Computed values

In2O3 (amorphous), reaction In-O + NH3 → In-NH2 + H-O of one molecule with one In-O bond, attack at the In of one InO6 unit, on a typical 2.16 Å bond whose leaving O is shared by 4 In at 100°, 110° and 127° to it; r2SCAN on r2SCAN+rVV10 geometries (remark: barely checked against measurements; a learned potential made the glass; other bonds change too; probably about 0.2 eV too low, to judge by coupled cluster on molecules; the search is unsure in glasses with a metal); TS energy (relative to the isolated molecule and bare glass): 2.92 eV
amorphous In-Ga oxide (In:Ga = 3:1), In atom (with a share of the trapped electrons; neighbours O at 2.12, 2.14, 2.17, 2.23 and 2.24 Å; nearest metal In at 2.95 Å; 2.17 Å from the defect) at an O vacancy with one H 2.6 Å away (charge -1; as H on metal; the missing O was bonded to 3 In; the metals nearest to the vacant site are In at 1.6 Å, In at 2.2 Å, In at 2.5 Å, In at 2.8 Å and Ga at 3.0 Å); r2SCAN ΔSCF (remark: not checked against measurements; a learned potential made the glass; it may ionize in a larger cell; metals trap two of the electrons, and in HSE06 such forms are almost never as stable as charge +1; without the cell's charged background, about 0.2 eV higher per unit of positive charge); In 3d core-level shift (CLS) from the mean In binding energy in the pristine film: -0.40 eV
zirconia in P4_2/nmc, Fe_Zr; DD-RSH-CAM (remark: this charge state isn't settled); distance between Fe and its nearest neighbor O in the +6 charge state: 1.89 Å; off-center displacement of Fe (charge state +6): 0.63 Å; distance between Fe and its nearest neighbor O in the +4 charge state: 1.82 Å; off-center displacement of Fe (charge state +4): 0.75 Å; distance between Fe and its nearest neighbor O in the +3 charge state: 1.82 Å; off-center displacement of Fe (charge state +3): 0.70 Å
O on N's site with added H near the interface of Al2O3 on GaN(0001), d = 4.1 Å into GaN, interface 1: Ga-polar GaN(0001)/Al2O3; HSE06 (remark: one site in one model; this method missed its lab check); Fermi-contact term A_iso for Ga-69, atom of highest spin density, q = +1: 986.7 MHz
Ge–Si bond oxidation by aqueous H2O2/HF in the Ge(OH)3-SiH3 cluster model of SiGe, 3 extra waters included explicitly, relative to the preassociated etchant at 1 M, multistep oxidation path; r2SCAN-D4/SMD//B3LYP-D4 (remark: this method missed its lab check); relative free energy of the product complex (PC) at 25 °C, with the sum of the isolated reactants set to zero: -429.2 kJ/mol
CH3Br_ads → CH3_ads + Br_ads on silicon-terminated Mo5Si3(110); rev-vdW-DF2; TS C···Br distance (bond cleavage): 2.85 Å; ν‡ (magnitude of the imaginary frequency, fixed slab): 91 cm⁻¹; net Bader charge of the adsorbate at the transition state: -0.37 e; ZPE difference between transition state and initial state: -0.12 eV
Si in Fd-3m, interstitial He at the perfect 60° dislocation, Burgers vector 1/2⟨110⟩, line along ⟨110⟩, glide plane (111), core structure: glide set, with a 5/7 ring and its core atoms paired along the line, one defect per 15.4 Å of line; r2SCAN (remark: this method missed its lab check); defect–dislocation interaction energy, attraction counted as positive, Fermi energy 0.21 eV above the valence band edge: 0.80 eV; defect–dislocation interaction energy, attraction counted as positive, Fermi energy 0.34 eV above the valence band edge: 0.80 eV
polar orthorhombic Pca21 phase of ZrO2 codoped with nitrogen on 3.12% and fluorine on 3.12% of the anion sites, variable-cell relaxation to zero stress, Zr32O60N2F2 supercell; HSE06 on r2SCAN+rVV10 geometries (remark: not checked against measurements); calculated energy gap (counting any defect levels): 5.18 eV
ruthenium monosilicide in Pm-3m, vacancy-mediated Fe diffusion, substituting for Si, as a complex with a vacant Si site; r2SCAN; Bader charge on Fe in the most stable configuration: 0.70 e; local magnetic moment on Fe in the most stable configuration: 3.22 μB; defect-induced volume change upon relaxation, lowest-energy state: -5.2 Å^3; shortest Fe–Ru interatomic distance in the most stable configuration: 2.55 Å; shortest Fe–Si interatomic distance in the most stable configuration: 2.87 Å
Rh4 cluster on a (101)-oriented α-cristobalite SiO2 substrate with NH2 at an areal density of 4.9 nm⁻², no chemical reaction with the support; HSE06+D3(BJ)//r2SCAN+rVV10 (remark: the same calculation in r2SCAN+rVV10 missed its lab check; may include a change of the surface itself; rests on an intact structure that is metastable against reacting with the surface; the program warned about an electronic state; the surface is metastable, as it has a lower form; the flat form isn't level); energy of the heaped or upright form relative to the flat-lying form: -0.57 eV
reaction Ni(iPr-amd)2(g) + 2 SiH4(g) → NiSi2(s) + 2 CH3CH(CH3)NCHCH3(g) + 2 CH3CN(g) + C2H2(g) + 6 H2(g), iPr-amd: N,N'-diisopropylacetamidinate; ωB97M-V with measured sublimation enthalpies and rev-vdW-DF2's formation energy of the solid (remark: this method missed its lab check); ΔH_298K for the reaction: 3.04 eV
hafnium oxide in Pca2_1, (Si_Hf + Ti_Hf) complex, charge -3, spin 3/2, about C1 symmetry, nucleus: O with 3 Hf at 2.08 to 2.14 Å, 5.76 Å from the atom with the most spin; r2SCAN on HSE06 geometries (remark: a state with opposed spins is lower; the ground state is unsure; the electron may be partly the host's own); e²qQ/h for ¹⁷O: -1.37 MHz; spin density integrated over the atom's Voronoi cell: 0.047 electrons